Calculated properties

[MACE-MPA-0 (machine-learned potential)] ordered EuSe0.5S0.5 (P4/mmm): mixing energy relative to EuS and EuSe in the Fm-3m structure = 25.70 meV per atom